DFT (r2SCAN) run on Mg2CuAg (space group P4/mmm) finished: L* (CIELAB colour) = 91, a* coordinate in CIELAB color space = -5, CIE b* = -2, chroma (C*ab) = 5
DFT (r2SCAN) run on Mg4GaSn (space group C2/m, monoclinic) finished: L* (CIELAB colour) = 91, a* coordinate in CIELAB color space = -2, CIE b* = -3, chroma (C*ab) = 3
DFT (r2SCAN) run on Pd3ScS4 (space group Pm-3n, cubic) finished: L* (CIELAB colour) = 72, a* coordinate in CIELAB color space = -2, CIE b* = -5, chroma (C*ab) = 5
DFT (r2SCAN) run on BaAg7Zn5 (space group Imm2, orthorhombic) finished: L* (CIELAB colour) = 90, a* coordinate in CIELAB color space = 0.00, CIE b* = 4, chroma (C*ab) = 4
DFT (r2SCAN) run on Zr3RhGa3 (space group Cmcm, orthorhombic) finished: L* (CIELAB colour) = 75, a* coordinate in CIELAB color space = 2, CIE b* = 6, chroma (C*ab) = 6
DFT (r2SCAN) run on SrCa2 (space group P-3m1, trigonal) finished: L* (CIELAB colour) = 90, a* coordinate in CIELAB color space = -3, CIE b* = 9, chroma (C*ab) = 10
r2SCAN+rVV10 run on CoSeI (space group Pmmn, orthorhombic) finished: L* (CIELAB colour) = 68, a* coordinate in CIELAB color space = 2, CIE b* = 5, chroma (C*ab) = 5
DFT (r2SCAN) run on Ca2Ir4CuGe3 (space group P-4m2, tetragonal) finished: L* (CIELAB colour) = 80, a* coordinate in CIELAB color space = -4, CIE b* = 8, chroma (C*ab) = 9
DFT (r2SCAN) run on TaNbAuC (space group R3m, rhombohedral) finished: L* (CIELAB colour) = 76, a* coordinate in CIELAB color space = 2, CIE b* = 3, chroma (C*ab) = 3
DFT (r2SCAN) run on GdZn2 (space group Imma) finished: L* (CIELAB colour) = 79, a* coordinate in CIELAB color space = 0.00, CIE b* = 11, chroma (C*ab) = 11
DFT (r2SCAN) run on MnNi3Zn4 (space group Immm, orthorhombic) finished: L* (CIELAB colour) = 80, a* coordinate in CIELAB color space = 4, CIE b* = 7, chroma (C*ab) = 8
DFT (r2SCAN) run on CaY3Se4 (space group Cmmm, orthorhombic) finished: L* (CIELAB colour) = 66, a* coordinate in CIELAB color space = 21, CIE b* = 61, chroma (C*ab) = 64
DFT (r2SCAN) run on Zr2RuCu (space group P4/mmm, tetragonal) finished: L* (CIELAB colour) = 78, a* coordinate in CIELAB color space = 1, CIE b* = 6, chroma (C*ab) = 6
DFT (r2SCAN) run on Ba2MgCu3As4 (space group P-4m2, tetragonal) finished: L* (CIELAB colour) = 65, a* coordinate in CIELAB color space = -2, CIE b* = -5, chroma (C*ab) = 5
DFT (r2SCAN) run on Mg2PtSn2 (space group P-1) finished: L* (CIELAB colour) = 77, a* coordinate in CIELAB color space = 1, CIE b* = -2, chroma (C*ab) = 2
DFT (r2SCAN) run on CaMg3Ag (space group Cmmm, orthorhombic) finished: L* (CIELAB colour) = 91, a* coordinate in CIELAB color space = 0.00, CIE b* = 2, chroma (C*ab) = 2